## amorphous In-Zn oxide (In:Zn = 1:5), O atom (neighbours Zn at 1.89 Å (which has 3 O), Zn at 1.94 Å (4 O), Zn at 1.98 Å (4 O), Zn at 2.00 Å (4 O); 3.04 Å from the defect) at an O vacancy (charge +2; the missing O was bonded to 1 In and 3 Zn; nearest metals Zn at 2.4 Å, Zn at 2.5 Å, Zn at 2.7 Å, Zn at 3.1 Å and In at 3.1 Å), 1 eV broadening, energy scale calibrated to ZnO's measured peak
LAK with a full core hole on r2SCAN geometries results
remark: not checked against measurements; a learned potential made the glass; includes a lasting rearrangement of the glass
O K-edge absorption cross section at the 1st of 2 peaks: 0.64 Mb
peak absorption cross section at the oxygen K edge (2nd peak out of 2): 1.05 Mb

## amorphous oxide of In and Zn in the atomic ratio 1:2, O atom (of a hydroxyl; neighbours Zn at 2.02 Å (which has 4 O), In at 2.16 Å (5 O), In at 2.34 Å (6 O); H at 1.010 Å; 1.01 Å from the defect) at interstitial H (charge +1; as a hydroxyl; nearest metals Zn at 2.4 Å, Zn at 2.6 Å, Zn at 2.6 Å, In at 2.7 Å and In at 2.8 Å), 1 eV broadening, energies calibrated against the measured ZnO peak
r2SCAN with half a core hole results
remark: not checked against measurements; a learned potential made the glass
O K-edge absorption cross section at the 1st of 3 peaks: 0.69 Mb
peak absorption cross section at the oxygen K edge (2nd peak out of 3): 0.78 Mb
O K-edge absorption cross section at the 3rd of 3 peaks: 1.66 Mb

## amorphous In-Ga-Zn oxide (In:Ga:Zn = 2:1:2), O atom (neighbours Zn at 1.94 Å (which has 4 O), Zn at 1.95 Å (5 O), Zn at 1.96 Å (4 O), Zn at 2.02 Å (4 O)), defect-free, quenched sample 5, 1 eV broadening, energy scale calibrated to ZnO's measured peak
r2SCAN with a full core hole results
remark: not checked against measurements; a learned potential made the glass
O K-edge absorption cross section at the 1st of 2 peaks: 1.32 Mb
peak absorption cross section at the oxygen K edge (2nd peak out of 2): 0.43 Mb

## In-Ga-Zn oxide (amorphous, 2:2:1 metal atomic ratio), O atom (neighbours Ga at 1.85 Å (which has 4 O), Ga at 1.96 Å (5 O), In at 2.09 Å (6 O)), quenched sample no. 6, free of defects, convolved with a 1 eV broadening function, energies calibrated on the observed peak of ZnO
LAK with a full core hole on r2SCAN geometries results
remark: not checked against measurements; a learned potential made the glass
O K-edge absorption cross section at the 1st of 4 peaks: 1.10 Mb
peak absorption cross section at the oxygen K edge (2nd peak out of 4): 0.82 Mb
O K-edge absorption cross section at the 3rd of 4 peaks: 0.65 Mb
O K-edge XAS peak cross-section (peak 4 of 4): 0.39 Mb

## amorphous oxide of In and Zn in the atomic ratio 1:3, O atom (neighbours Zn at 1.96 Å (which has 4 O), Zn at 2.00 Å (4 O), Zn at 2.01 Å (4 O), In at 2.37 Å (6 O)), quenched sample no. 6, free of defects, convolved with a 1 eV broadening function, energies calibrated on the observed peak of ZnO
LAK with a full core hole on r2SCAN geometries results
remark: not checked against measurements; a learned potential made the glass
O K-edge absorption cross section at the 1st of 3 peaks: 0.99 Mb
peak absorption cross section at the oxygen K edge (2nd peak out of 3): 0.86 Mb
O K-edge absorption cross section at the 3rd of 3 peaks: 0.49 Mb

## In-Ga-Zn oxide (amorphous, 1:1:2 metal atomic ratio), O atom (neighbours Ga at 1.91 Å (which has 4 O), Ga at 1.94 Å (4 O), Zn at 1.95 Å (4 O)), quenched sample no. 6, free of defects, convolved with a 1 eV broadening function, energies calibrated on the observed peak of ZnO
r2SCAN with half a core hole results
remark: not checked against measurements; a learned potential made the glass
O K-edge absorption cross section at the 1st of 4 peaks: 1.08 Mb
peak absorption cross section at the oxygen K edge (2nd peak out of 4): 1.16 Mb
O K-edge absorption cross section at the 3rd of 4 peaks: 0.99 Mb
O K-edge XAS peak cross-section (peak 4 of 4): 0.59 Mb

## InGaZnO4 (amorphous, low density, 5.53 g/cm³), O atom (of a hydroxyl; neighbours In at 2.19 Å (which has 6 O), In at 2.20 Å (6 O), Zn at 2.27 Å (4 O); H at 0.981 Å; 0.98 Å from the defect) at interstitial H (charge +1; as a hydroxyl; nearest metals In at 2.6 Å, In at 2.6 Å, Zn at 2.8 Å, Ga at 3.0 Å and Ga at 3.0 Å), 1 eV broadening, energies calibrated against the measured ZnO peak
LAK with a full core hole on r2SCAN geometries results
remark: not checked against measurements; a learned potential made the glass
O K-edge absorption cross section at the 1st of 2 peaks: 1.58 Mb
peak absorption cross section at the oxygen K edge (2nd peak out of 2): 0.59 Mb

## In-Ga-Zn oxide (amorphous, 4:1:1 metal atomic ratio), O atom (neighbours Ga at 1.80 Å (which has 4 O), In at 2.08 Å (5 O), In at 2.11 Å (6 O)), quenched sample no. 5, free of defects, convolved with a 1 eV broadening function, energies calibrated on the observed peak of ZnO
r2SCAN with half a core hole results
remark: not checked against measurements; a learned potential made the glass
O K-edge absorption cross section at the 1st of 2 peaks: 1.23 Mb
peak absorption cross section at the oxygen K edge (2nd peak out of 2): 1.00 Mb

## In-Ga-Zn oxide (amorphous, 1:4:1 metal atomic ratio), O atom (neighbours Ga at 1.84 Å (which has 4 O), Zn at 1.88 Å (4 O), Ga at 1.93 Å (5 O)), quenched sample no. 4, free of defects, convolved with a 1 eV broadening function, energies calibrated on the observed peak of ZnO
LAK with a full core hole on r2SCAN geometries results
remark: not checked against measurements; a learned potential made the glass
O K-edge absorption cross section at the 1st of 4 peaks: 1.10 Mb
peak absorption cross section at the oxygen K edge (2nd peak out of 4): 1.00 Mb
O K-edge absorption cross section at the 3rd of 4 peaks: 0.56 Mb
O K-edge XAS peak cross-section (peak 4 of 4): 0.44 Mb

## amorphous Ga-Zn oxide (Ga:Zn = 1:5), O atom (neighbours Ga at 1.87 Å (which has 4 O), Ga at 1.90 Å (4 O), Ga at 1.92 Å (4 O)), defect-free, quenched sample 7, 1 eV broadening, energy scale calibrated to ZnO's measured peak
r2SCAN with half a core hole results
remark: not checked against measurements; a learned potential made the glass
O K-edge absorption cross section at the 1st of 3 peaks: 1.18 Mb
peak absorption cross section at the oxygen K edge (2nd peak out of 3): 0.88 Mb
O K-edge absorption cross section at the 3rd of 3 peaks: 0.55 Mb

## amorphous In2O3, O atom (neighbours In at 2.06 Å (which has 5 O), In at 2.15 Å (5 O), In at 2.20 Å (5 O), In at 2.33 Å (6 O)), defect-free, quenched sample 6, 1 eV broadening, energy scale calibrated to ZnO's measured peak
r2SCAN with a full core hole results
remark: not checked against measurements; a learned potential made the glass
O K-edge absorption cross section at the 1st of 2 peaks: 1.20 Mb
peak absorption cross section at the oxygen K edge (2nd peak out of 2): 0.72 Mb

## amorphous oxide of Ga and Zn in the atomic ratio 1:2, O atom (of a hydroxyl; neighbours Zn at 2.06 Å (which has 4 O), Zn at 2.21 Å (4 O), Zn at 2.30 Å (5 O); H at 0.973 Å; 0.97 Å from the defect) at interstitial H (charge +1; as a hydroxyl; nearest metals Zn at 2.5 Å, Zn at 2.5 Å, Zn at 2.7 Å, Zn at 2.9 Å and Zn at 3.2 Å), 1 eV broadening, energies calibrated against the measured ZnO peak
r2SCAN with a full core hole results
remark: not checked against measurements; a learned potential made the glass; includes a lasting rearrangement of the glass
O K-edge absorption cross section at the 1st of 2 peaks: 1.61 Mb
peak absorption cross section at the oxygen K edge (2nd peak out of 2): 1.02 Mb

## In-Ga-Zn oxide (amorphous, 1:3:2 metal atomic ratio), O atom (neighbours Ga at 1.83 Å (which has 4 O), Ga at 1.83 Å (4 O), Zn at 1.92 Å (4 O)), quenched sample no. 8, free of defects, convolved with a 1 eV broadening function, energies calibrated on the observed peak of ZnO
r2SCAN with half a core hole results
remark: not checked against measurements; a learned potential made the glass
O K-edge absorption cross section at the 1st of 2 peaks: 1.64 Mb
peak absorption cross section at the oxygen K edge (2nd peak out of 2): 0.46 Mb

## In-Ga-Zn oxide (amorphous, 3:1:1 metal atomic ratio), O atom (neighbours Ga at 1.86 Å (which has 4 O), Ga at 2.09 Å (4 O), In at 2.17 Å (6 O), In at 2.33 Å (6 O); 2.36 Å from the defect) at an O vacancy (charge 0; the missing O was bonded to 1 In and 2 Ga; nearest metals In at 1.5 Å, Ga at 1.6 Å, Ga at 2.4 Å, Zn at 2.7 Å and In at 3.4 Å), 1 eV broadening, energies calibrated against the measured ZnO peak
r2SCAN with half a core hole results
remark: not checked against measurements; a learned potential made the glass
O K-edge absorption cross section at the 1st of 2 peaks: 1.10 Mb
peak absorption cross section at the oxygen K edge (2nd peak out of 2): 1.39 Mb

## amorphous Ga-Zn oxide (Ga:Zn = 2:1), O atom (neighbours Ga at 1.83 Å (which has 4 O), Ga at 1.84 Å (4 O), Zn at 1.94 Å (4 O); 2.25 Å from the defect) at an O vacancy (charge 0; the missing O was bonded to 2 Ga and 1 Zn; nearest metals Ga at 1.4 Å, Ga at 1.7 Å, Zn at 2.3 Å, Ga at 3.1 Å and Ga at 3.1 Å), 1 eV broadening, energy scale calibrated to ZnO's measured peak
r2SCAN with half a core hole results
remark: not checked against measurements; a learned potential made the glass
O K-edge absorption cross section at the 1st of 2 peaks: 1.16 Mb
peak absorption cross section at the oxygen K edge (2nd peak out of 2): 0.52 Mb

## In-Ga-Zn oxide (amorphous, 2:3:1 metal atomic ratio), O atom (neighbours Ga at 1.88 Å (which has 4 O), Zn at 1.94 Å (4 O), In at 2.33 Å (5 O); 1.53 Å from the defect) at an O vacancy (charge +2; the missing O was bonded to 2 In, 1 Ga and 1 Zn; nearest metals Ga at 1.7 Å, Zn at 2.1 Å, In at 2.4 Å, In at 2.5 Å and In at 3.5 Å), 1 eV broadening, energies calibrated against the measured ZnO peak
r2SCAN with half a core hole results
remark: not checked against measurements; a learned potential made the glass; includes a lasting rearrangement of the glass
O K-edge absorption cross section at the 1st of 3 peaks: 1.25 Mb
peak absorption cross section at the oxygen K edge (2nd peak out of 3): 1.16 Mb
O K-edge absorption cross section at the 3rd of 3 peaks: 0.49 Mb